* Hg3Tl7 [P63mc]: DFT (r2SCAN) density 11.35 g/cm³, energy above competing phases 20 meV/atom, cohesive energy 1.59 eV/atom, states at Fermi level 0.41 per eV per atom
* AgBiS4Sr2 [Cmmm]: DFT (r2SCAN) density 5.11 g/cm³
* Pt3Si [I4/mcm]: DFT (r2SCAN) density 17.29 g/cm³, cohesive energy 5.92 eV/atom, states at Fermi level 0.19 per eV per atom; vs lab value: Pt3Si (α, low-temperature, GePt3 type, C2/m): density = 17.56 g/cm³
* Al2Ho [Fd-3m]: DFT (r2SCAN) density 6.12 g/cm³, energy above competing phases -93 meV/atom, states at Fermi level 0.65 per eV per atom; vs lab value: density = 6.095 g/cm³ (X-ray density)
* BaCN2 [P63/mmc]: DFT (PBEsol) density 3.80 g/cm³; vs lab value: BaCN2 (orthorhombic, Pn21a or Pnma): density = 3.11 g/cm³ (single crystal, X-ray density, X-ray diffraction)
* Nb2O8W [Cm], no spin: DFT (r2SCAN) density 5.31 g/cm³, cohesive energy 6.59 eV/atom
* tetragonal chalcocite (Cu2S): DFT (r2SCAN) density 6.05 g/cm³, energy above competing phases 25 meV/atom, cohesive energy 3.78 eV/atom; vs lab value: density = 5.93 g/cm³ (tetragonal, quenched high-pressure form, specific gravity); Cu2S (phase not stated): cohesive energy = 3.55 eV per atom (heats of formation)
* I2Sc [P-3m1]: r2SCAN+rVV10 density 5.00 g/cm³, cohesive energy 3.66 eV/atom, states at Fermi level 0.61 per eV per atom
* AgLiO2 [Pnma]: r2SCAN+rVV10 density 5.46 g/cm³, energy above competing phases 81 meV/atom, cohesive energy 3.47 eV/atom
* C3Nb4 [R-3m]: DFT (r2SCAN) density 7.74 g/cm³, energy above competing phases 27 meV/atom, cohesive energy 7.59 eV/atom, states at Fermi level 0.26 per eV per atom
* Nb4NiP [P4/nbm]: DFT (r2SCAN) density 8.18 g/cm³, cohesive energy 6.23 eV/atom, states at Fermi level 0.751 per eV per atom
* SrHgSbH [P4/nmm]: DFT (r2SCAN) density 7.36 g/cm³, states at Fermi level 0.16 per eV per atom
* LiMgIrAl [P4/nmm]: DFT (r2SCAN) density 7.11 g/cm³, energy above competing phases -28 meV/atom, cohesive energy 4.11 eV/atom, states at Fermi level 0.32 per eV per atom
* BiBr3 [Immm]: r2SCAN+D4 density 5.32 g/cm³, energy above competing phases 42 meV/atom; vs lab value: BiBr3 (P21/c): density = 5.72 g/cm³ (298 K)
* Al2Pd2Sr [I4/mmm]: DFT (r2SCAN) density 5.72 g/cm³, energy above competing phases 58 meV/atom, cohesive energy 4.16 eV/atom, states at Fermi level 0.51 per eV per atom
* GeNiSiTh [Cmcm]: DFT (PBEsol) density 9.24 g/cm³, states at Fermi level 0.32 per eV per atom
* O8Pt3Zn2 [P63mc]: DFT (r2SCAN) density 9.53 g/cm³, energy above competing phases 26 meV/atom, cohesive energy 4.21 eV/atom
* BeCN2 [I-4m2]: DFT (r2SCAN) density 2.15 g/cm³, energy above competing phases 57 meV/atom, cohesive energy 5.79 eV/atom
* gamma-BeCu: DFT (PBE) density 6.16 g/cm³, energy above competing phases 3 meV/atom, cohesive energy 3.73 eV/atom, states at Fermi level 0.25 per eV per atom
* Cl6I2Sn [P-1]: optB86b-vdW density 3.52 g/cm³, energy above competing phases 40 meV/atom
* NiO4Te [P21/c]: r2SCAN+rVV10 density 6.39 g/cm³, energy above competing phases -54 meV/atom, cohesive energy 4.32 eV/atom
* BiInS4Tl2 [P2/m]: DFT (r2SCAN) density 6.91 g/cm³, energy above competing phases 16 meV/atom, cohesive energy 3.16 eV/atom
* Al5CrLiMo [P4/mmm]: DFT (PBEsol) density 4.29 g/cm³, states at Fermi level 0.18 per eV per atom
* AsH2Li [C2]: r2SCAN+rVV10 density 2.24 g/cm³, energy above competing phases 140 meV/atom, cohesive energy 2.48 eV/atom